{"compound": "TiN(111) slab capped by a complete layer of NH in place of the next N plane", "system": "C atom (in C2H5Zn; bonded to 2 H, C and Zn) of the adsorbed product of the step N-H* + ZnEt2 → N-ZnEt* + C2H6, θ = 1.08 nm⁻²", "method": "r²SCAN on r²SCAN+rVV10 geometries", "remark": "an idealized termination; the product may have lower forms; the hole is probably overscreened in this small cell", "Bader atomic charge q(C) in the core-hole final state, hole charge counted [e]": -1.12, "adsorbate's uptake of Bader electrons in response to core ionisation (overstates the charge transfer)": 0.48}
{"compound": "clean Ru(0001)", "system": "C atom (in C14H18Ru; bonded to 3 C and Ru) of reacted Ru(EtCp)2 (rearranged), θ = 0.99 nm⁻²", "method": "r²SCAN on r²SCAN+rVV10 geometries", "remark": "other products may be lower", "ground-state Bader charge of C [e]": -0.09}